First-principles data

formula & symmetry & system & method & remark & result \\
\hline
Zr + Ba system (two neutral atoms in free space) & - & lowest state found, E(AB) − E(A) − E(B) & scalar-relativistic LDA & not checked against measurements & V(r = 0.8 Å) 629.0 eV; V(r = 0.9 Å) 403.7 eV; V(r = 1 Å) 267.9 eV; V(r = 1.1 Å) 180.2 eV; V(r = 1.2 Å) 121.5 eV; V(r = 1.3 Å) 82.72 eV \\
wurtzite AlN with Ca on 16.7% of the cation sites and Si on 16.7% of the cation sites & - & (0001) film at -3% biaxial strain, one quasi-random Al32Ca8Si8N48 cell & DFT-PBEsol & not checked against measurements & cell parameter a 3.092 Å; c-axis lattice parameter 5.186 Å \\
CH3CCH adsorbed on Cu(111) & - & - & optB88-vdW//rev-vdW-DF2 & the same calculation in rev-vdW-DF2 missed its lab check & adsorption energy E_ads (negative = bound) -1.25 eV; E_form using CH4 gas and H2 gas as references 3.52 eV \\
Al3Sc & #221 & interstitial Cl diffusion, in 1 bar HCl + 1 bar H2, dilute limit assumed, compound phases excluded & RPBE + harmonic transition-state theory on rescaled r²SCAN geometries and vibrations & not checked against measurements & log₁₀[Φ/(atoms m⁻¹ s⁻¹)] at 100 °C -47.3; log₁₀[Φ/(atoms m⁻¹ s⁻¹)] at 400 °C -18.4; log₁₀[Φ/(atoms m⁻¹ s⁻¹)] at 800 °C -4.9 \\
a-InGaZnO (In:Ga:Zn = 10:1:1) & - & O atom (bonded to 4 In; to 3 In without the defect; 3.73 Å from the defect) at an O vacancy (charge 0; the missing O was bonded to 3 In; nearest metals In at 1.8 Å, In at 1.8 Å, In at 3.0 Å, In at 3.2 Å and In at 3.5 Å) & HSE06 on r²SCAN geometries & such values missed their lab check; a learned potential made the glass & ¹⁷O QCC (C_Q) -2.51 MHz \\
an extra Na atom in amorphous sp²-bonded BN & - & charge +1, Fermi level at mid-gap, mean over cells' lowest sites & DD-PBE0 on r²SCAN geometries & not checked against measurements; the glass is a bond-switching model; the glass settled further in some cells & dissolution energy with respect to a free Na atom -2.67 eV \\
gas-phase reaction P(NEt2)3 → P(NHEt)(NEt2)2 + C2H4 & - & - & PBE0-D3(BJ) & - & absolute value of the TS imaginary frequency 904 cm⁻¹; transition-state C-H bond length (bond being broken) 1.755 Å; transition-state N-C bond length (bond being broken) 1.558 Å; N···H separation in the TS structure for the nascent bond 1.131 Å \\
a-InGaZnO (In:Ga:Zn = 2:2:1) & - & Ga atom (bonded to 4 O; 3.03 Å from the defect) at interstitial H (charge -1; as a hydroxyl; nearest metals In at 2.6 Å, In at 2.8 Å, In at 2.9 Å, Ga at 3.0 Å and In at 3.1 Å) & DFT-r2SCAN & such values missed their lab check; a learned potential made the glass; the structure isn't a minimum in HSE06; metals trap two of the electrons, and in HSE06 such forms are almost never as stable as charge +1; includes a lasting rearrangement of the glass & ⁷¹Ga quadrupolar coupling constant C_Q 12.1 MHz; asymmetry ηQ of the quadrupole coupling tensor 0.47 \\
a-InGaZnO (In:Ga:Zn = 3:1:2) & - & O atom (bonded to 1 In, 1 Ga and 2 Zn at 1.95 to 2.22 Å), melt-quench model no. 3, without defects & HSE06 on r²SCAN geometries & such values missed their lab check; a learned potential made the glass & ¹⁷O QCC (C_Q) -2.80 MHz \\
InGaZnO4 (amorphous, low density, 5.53 g/cm³) & - & O atom (bonded to 1 Ga and 2 Zn; 3.81 Å from the defect) at an O vacancy (charge +2; the missing O was bonded to 1 In, 2 Ga and 1 Zn; nearest metals Ga at 2.1 Å, Ga at 2.2 Å, In at 2.5 Å, Zn at 2.8 Å and Ga at 3.7 Å) & LAK on r²SCAN geometries & such values missed their lab check; a learned potential made the glass; the sign means little, as η is near 1 & ¹⁷O QCC (C_Q) 3.80 MHz \\
W (110), bare & - & inhibitor layer of butylsilane (bound by SiH3(nBu) → SiC4H11* + ½ H2), A = 1.48 nm² per cell & RPBE//r²SCAN+rVV10 & r2SCAN+rVV10 missed its lab check on layers' densities and losses & reaction energy per added molecule from 0 to 0.7 per nm² -1.50 eV; reaction energy per added molecule from 0.7 to 1.3 per nm² -1.71 eV; reaction energy per added molecule from 1.3 to 2 per nm² -1.41 eV; reaction energy per added molecule from 2 to 2.7 per nm² -1.18 eV; reaction energy per added molecule from 2.7 to 3.4 per nm² -1.75 eV; reaction energy per added molecule from 3.4 to 4 per nm² -2.57 eV \\
Ge_Rh in the outermost atomic layer of Rh(111) & - & - & rev-vdW-DF2 & this method missed its lab check on pure metals & substitution energy of Ge for Rh relative to bulk Ge and bulk Rh -1.62 eV; segregation energy relative to the equivalent site 4.3 Å below the surface (negative if this site is favored) -1.08 eV \\
amorphous Ga-Zn oxide (Ga:Zn = 1:5) & - & O atom (bonded to 4 Zn; 2.47 Å from the defect) at interstitial H (charge +1; as a hydroxyl; nearest metals Zn at 2.3 Å, Zn at 2.4 Å, Zn at 2.5 Å, Zn at 2.7 Å and Zn at 2.7 Å) & HSE06 on r²SCAN geometries & such values missed their lab check; a learned potential made the glass; includes a lasting rearrangement of the glass & ¹⁷O QCC (C_Q) -2.06 MHz \\
wurtzite ZnO(10-10) (initially clean) at a coverage of 8.9 HCl/nm² & - & surface area of 1.34 nm² per cell & r²SCAN+rVV10 & a rebuilt layer, which a real surface needn't reach & ⟨q_Bader⟩ before modification, surface Zn sites taking up 1 added Cl 1.24 e; post-modification mean Bader charge of surface Zn bound to 1 added Cl 1.29 e; mean d(Zn–O) of intact back bonds, pre-modification, surface Zn receiving 1 added Cl 1.888 Å; average backbond length to O after the modification for surface Zn bound to 1 of the added Cl (intact backbonds only) 1.995 Å \\
hydrogen-occupied oxygen vacancy (one H) in a-In-Ga-Zn-O, metal atomic ratio In:Ga:Zn = 4:2:3 & - & averaged across sites & DFT-r2SCAN & a learned potential made the glass; not checked against measurements & insertion energy per H into the vacancy from H2 gas, empty charge state 0, filled charge state +1, EF = CBM (negative means favourable) -0.63 eV; insertion energy per H into the vacancy from H2 gas, empty charge state +2, filled charge state +1, EF = CBM (negative means favourable) -0.25 eV \\
amorphous Si3N4 with surface densities of 4.3 NH2 and 4.3 NH per nm² & - & tricarbonyl(trimethylenemethane)ruthenium adsorbed on a full inhibitor layer of butanoic acid (bound by nPrCOOH + NH2* → C4H7O2* + NH3; 4.3 per nm²), less one molecule per cell,, A = 1.16 nm² per cell & transition-state theory on rev-vdW-DF2//r²SCAN+rVV10 & not checked against measurements; one patch of a glass that a learned potential made; the slab has a lower form; with estimated vibrations & lg(k_des/s⁻¹), molecular desorption, T = 150 °C 12.4 \\
gas-phase dissociation Mo(NtBu)2Br2 → Mo(NtBu)Br2 + NtBu & - & - & ωB97M-V//ωB97X-D3(BJ) & not checked against measurements; the double hybrid and the other functionals disagree & bond dissociation energy (BDE) at 0 K 4.19 eV \\
HfO2 & Pca21 & vacancy of O next to a vacancy of O, charge -1, spin 1/2, on the O site with 4 Hf at a mean 2.18 Å and the O site with 4 Hf at a mean 2.18 Å, about C1 symmetry, nucleus: Hf with 5 O at 2.10 to 2.23 Å, with the most spin & PBEsol on HSE06 geometries & this charge is never the stable one; the electron may be partly the host's own & net spin within the atom's Voronoi cell 0.235 electrons \\
zinc blende Ga0.75Sc0.25N with Al on 16.7% of the cation sites & - & stress-free, one quasi-random Ga28Sc12Al8N48 cell & r²SCAN+rVV10 & not checked against measurements & ΔE relative to wurtzite 55.0 meV per formula unit \\
gaseous GaCl2Br & - & name: bromodichlorogallium & ωB97M-V without VV10//ωB97X-D3(BJ) & not checked against measurements & α_iso (static, electronic) 11.4 Å^3 \\
Nb on Mo's site beside N on S's site in free-standing monolayer 2H-MoS2 & - & - & DFT-HSE06 & a lower bound, as the guest's own compounds aren't counted; not checked against measurements & E_form (neutral, Mo-rich, Nb ref. bcc Nb, N ref. N2 gas) 0.06 eV; E_form (neutral, S-rich, Nb ref. bcc Nb, N ref. N2 gas) -1.40 eV \\
the gas-phase insertion CuCl + SiH2 → Cu(SiH2Cl) & - & - & PBE0-D3(BJ)//ωB97X-D3(BJ) & the same calculation in ωB97M-V missed its lab check on transition metals' reaction enthalpies & ΔrH(298 K) -273.1 kJ mol⁻¹ \\
Mo (110), bare & - & reaction C6H5* + H2 → C6H6 + H* at a full inhibitor layer of benzenethiol (bound by PhSH → C6H5* + S* + ½ H2; 2.0 per nm²), A = 1.54 nm² per cell & rev-vdW-DF2//r²SCAN+rVV10 & r2SCAN+rVV10 missed its lab check on layers' densities and losses & E(adsorbed products) − E(separated reactants) -1.65 eV; energy of the separated products relative to the separated reactants 0.56 eV; desorption energy of the gaseous by-product 2.20 eV \\
a 3-atom W cluster on monolayer WSe2 & - & lowest form found, unreacted with the surface & rev-vdW-DF2 & the same calculation in r2SCAN+rVV10 missed its lab check & E_f/atom, referenced to the bulk metal 4.44 eV; mean adsorption energy per atom relative to free atoms (positive = exothermic) 4.29 eV \\
a-InGaZnO (In:Ga:Zn = 1:3:6) & - & Zn atom (bonded to 4 O and 1 H; to 4 O without the defect; 2.06 Å from the defect) at interstitial H (charge -1; as H on metal; nearest metals Ga at 1.6 Å, Zn at 2.0 Å, Zn at 2.1 Å, Zn at 3.2 Å and Zn at 3.3 Å) & DFT-r2SCAN & not checked against measurements; a learned potential made the glass; usually not the lowest form at this charge; without the cell's charged background, about 0.2 eV higher per unit of positive charge; with the core hole its sign may differ & Zn 1s XPS binding energy shift (initial-state approximation) referenced to the mean of all Zn sites in the defect-free film -0.02 eV; Zn 1s binding energy shift in the initial-state approximation, relative to the same atom without the defect 0.00 eV \\
AlN(10-10) surface with one NH2 bonded to each topmost Al atom and one H to each topmost N atom & - & reaction N-AlMeCl* + H → N-AlCl(CH2)* + H2 (hydrogen abstraction by a radical; following N-H* + AlMe2Cl → N-AlMeCl* + CH4; the grafted Al is bonded to one N and one NH2 of the surface), in-plane supercell area of 0.93 nm² & rev-vdW-DF2//r²SCAN+rVV10 & not checked against measurements & energy of the separated products relative to the separated reactants -0.30 eV; energy of reaction with all products still adsorbed, relative to the isolated reactants -0.35 eV; desorption energy of the gas-phase product 0.05 eV \\
polar orthorhombic (Pca21) Hf0.5Zr0.5O2 with Ce on 6.25% of the cation sites & - & (111) film at 0% biaxial strain, one quasi-random Hf15Zr15Ce2O64 cell, uniform polarization reversal with the polar and spacer layers swapping roles & DFT-PBEsol & not checked against measurements & polarization reversal barrier 46.8 meV per formula unit; E_reversed − E_initial (dopants fixed in place) -0.3 meV per formula unit; half the switched polarization along c 51.5 μC cm⁻² \\
amorphous In-Ga oxide (In:Ga = 1:2) & - & O atom (of those within 4 Å) whose 1s level changes most at an O vacancy (charge +2) & LAK ΔSCF on r²SCAN geometries & not checked against measurements; a learned potential made the glass; some sites include a lasting rearrangement of the glass & 1σ width of the O 1s core-level shift (CLS) distribution for 8 sites 0.53 eV \\
hexagonal GaN & - & Ga-site Ag, global-minimum configuration found for each charge state & DFT-HSE06 & a doubtful electronic state; it may have changed its form; not checked against measurements & formation energy at -2% (001) biaxial strain relative to the unstrained crystal, charge state -1, Fermi level at the valence band maximum 153 meV; formation enthalpy change of the defect in charge state -1 with uniaxial loading along [100] to -1% strain, preferred orientation, Fermi energy at the valence-band edge 7 meV \\
dissociation of SiCl3OCH(CH2N(CH3)2)(CH3)* into dmap* and SiCl3* on the Si-terminated NiSi2(111) surface & - & dmap: 1-dimethylamino-2-propoxide & harmonic transition-state theory on optB88-vdW//rev-vdW-DF2 & the same calculation in rev-vdW-DF2 missed its lab check on barriers; a lower path, on which other bonds change too, may exist; only an estimate, as no saddle converged & log10 of the forward rate coefficient in s⁻¹ at 200 °C -3.0; log10 of the forward rate coefficient in s⁻¹ at 300 °C -0.3; log10 of the forward rate coefficient in s⁻¹ at 400 °C 1.5; 300 °C reverse rate constant per site at unit coverages, log10(k/s⁻¹) -6.9; log10 of the reaction probability per incident gas molecule at 300 °C -8.8 \\
polar orthorhombic (Pca21) ZrO2 with Bi on 18.8% of the cation sites and compensating vacancies on 4.69% of the O sites & - & stress-free, one quasi-random Zr26Bi6O61 cell & DFT (LDA) & not checked against measurements; a more distorted form of the stress-free polar phase is lower & cell parameter a 5.300 Å; b-axis length 5.088 Å; c-axis lattice parameter 5.110 Å \\
SiH2F-H oxidation at the Si-H bond (oxidant: H2O2, solvent: water) & - & 1 M etchant, +3 explicit H2O, multi-step oxidation & PBE0-D3(BJ)/SMD//B3LYP-D4 & this method missed its lab check; the change with temperature is unreliable & log10 of the pseudo-first-order Eyring rate constant per bond in s⁻¹ at 80 °C and 1 mol/L etchant -1.2 \\